Compound & Space group & Method & Ni magnetic moment [Bohr magnetons] & Co magnetic moment [Bohr magnetons] & Fe magnetic moment [Bohr magnetons] \\
\hline
NiCoFeO₄ & Imma, orthorhombic & r²SCAN+U & -1.61 & 0.12 & 3.71 \\